{"formula": "Y6Bi3TeSe2", "sg": "C2/m", "case": "(010) facet, 12.8 Å film", "xc": "r2SCAN+SOC", "γ_surf [J m-2]": 0.97}
{"formula": "Mn2FeCo", "sg": "R3m", "case": "(11-20) facet, 4.9 Å film", "xc": "DFT-r2SCAN", "γ_surf [J m-2]": 2.01}
{"formula": "La3BiS2", "sg": "P-3m1", "case": "(11-20) surface, 4.3 Å film", "xc": "vdW-DF-C09", "remark": "doubtful: it includes the strain energy of another functional's geometry", "γ_surf [J m-2]": 1.12}
{"formula": "Ag5Al3", "sg": "C2/m", "case": "(100) facet, 4.6 Å film", "xc": "EAM (force field)", "γ_surf [J m-2]": 1.13}
{"formula": "PtCu2", "sg": "I41/amd", "case": "(001) surface, 22.3 Å film", "xc": "DFT-HSE06", "remark": "doubtful: it includes the strain energy of another functional's geometry", "γ_surf [J m-2]": 1.70}
{"formula": "TlAlPo2", "sg": "I4/mcm", "case": "(101) facet, 5.4 Å film", "xc": "DFT-PBEsol", "γ_surf [J m-2]": 0.17}
{"formula": "Ba2ScO4", "sg": "I4/mmm", "case": "(001) facet, 19.8 Å film", "xc": "AM05", "remark": "doubtful: it includes the strain energy of another functional's geometry", "γ_surf [J m-2]": 0.54}
{"formula": "TlGeSbBr6", "sg": "P312", "case": "(11-20) surface, 3.6 Å film", "xc": "DFT-PBEsol", "γ_surf [J m-2]": 0.17}
{"formula": "Ba3LaO4", "sg": "C2/m", "case": "(010) surface, 3.8 Å film", "xc": "r2SCAN+D3(BJ)-ATM", "γ_surf [J m-2]": 0.61}
{"formula": "Cd3Se2Te", "sg": "Imm2", "case": "(010) surface, 6.6 Å film", "xc": "DFT-r2SCAN", "γ_surf [J m-2]": 0.38}
{"formula": "Sc2Te3", "sg": "R-3", "case": "(11-20) surface, 3.5 Å film", "xc": "DFT-PBEsol", "γ_surf [J m-2]": 0.67}
{"formula": "MnNi2", "sg": "I4_1/amd", "case": "(101) facet, 10.4 Å film", "xc": "PET-OMat-S (machine-learned potential)", "γ_surf [J m-2]": 2.30}
{"formula": "aluminum vanadate (AlVO4)", "sg": "C2/m", "case": "(001) facet, 12.1 Å film", "xc": "DFT-PBEsol", "γ_surf [J m-2]": 0.56}
{"formula": "BaPtAuBiSb", "sg": "P2_1/m", "case": "(100) facet, 9.8 Å film", "xc": "r2SCAN+SOC", "remark": "doubtful: it includes the strain energy of another functional's geometry", "γ_surf [J m-2]": 0.56}
{"formula": "Ga4BAs4Sb", "sg": "R3m", "case": "(11-20) facet, 5.9 Å film", "xc": "r2SCAN+SOC", "remark": "doubtful: it includes the strain energy of another functional's geometry", "γ_surf [J m-2]": 0.51}
{"formula": "Mg8ScPt6", "sg": "R-3", "case": "(11-20) facet, 7.7 Å film", "xc": "PET-OMAD-S (machine-learned potential)", "γ_surf [J m-2]": 1.45}
{"formula": "cerium antimonide (CeSb)", "sg": "Fm-3m", "case": "(110) facet, 13.3 Å film", "xc": "PET-OMat-S (machine-learned potential)", "γ_surf [J m-2]": 0.69}
{"formula": "Mg4GaSn5", "sg": "P4/mmm", "case": "(110) facet, 9.4 Å film", "xc": "DFT-r2SCAN", "γ_surf [J m-2]": 0.43}
{"formula": "Sc2FeSi2", "sg": "C2/m", "case": "(010) facet, 5.9 Å film", "xc": "MACE-MPA-0 (machine-learned potential)", "γ_surf [J m-2]": 1.88}
{"formula": "Cs2ZnSi", "sg": "Cmcm", "case": "(010) facet, 11.6 Å film", "xc": "HSE12s", "remark": "doubtful: it includes the strain energy of another functional's geometry", "γ_surf [J m-2]": 0.34}
{"formula": "La4SnSe3", "sg": "I4/mmm", "case": "(100) facet, 9.2 Å film", "xc": "DFT-r2SCAN", "γ_surf [J m-2]": 0.56}
{"formula": "In2VO5", "sg": "Cmcm", "case": "(001) surface, 5.1 Å film", "xc": "DFT-r2SCAN", "γ_surf [J m-2]": 1.30}
{"formula": "AgCl", "sg": "R3m", "case": "(11-20) surface, 8.4 Å film", "xc": "rev-vdW-DF2", "remark": "doubtful: it includes the strain energy of another functional's geometry", "γ_surf [J m-2]": 0.18}
{"formula": "InAlS2", "sg": "I4/mcm", "case": "(100) surface, 7.8 Å film", "xc": "DFT-r2SCAN", "γ_surf [J m-2]": 0.13}